First-principles data

* rock-salt ZrC [Fm-3m], (110) surface, 9.9 Å film: PBEsol γ_surf 3.53 J/m^2 [measured: ZrC (Fm-3m): mean surface energy 0.9 J/m²]